Simulation summary

With PBE, we obtain for a TiSc2SiO7(010) slab [#8] (13.2 Å film) an average nearest-neighbor distance of 1.788 Å, a z_max − z_min of the slab's atomic positions of 12.14 Å and a shortest nearest-neighbor distance of 1.634 Å. With PBE, we obtain for Sn2SiGeO8 [Pm] a mean nearest-neighbour (NN) distance of silicon for a coordination number of 6 of 1.862 Å and a mean nearest-neighbour (NN) distance of germanium for a coordination number of 6 of 1.942 Å.